Simulation summary

Within PET-MAD-S 1.6+D3(BJ) (machine-learned potential), PbHg3SSe3 in No. 156 (-4.5% (0001) biaxial strain) is found to have an average volume per atom of 28.9 A^3/atom. AlMo5 in Cmmm (-1.5% biaxial strain in the (010) plane) was studied in DFT-r2SCAN, where its average volume per atom equals 15.2 A^3/atom.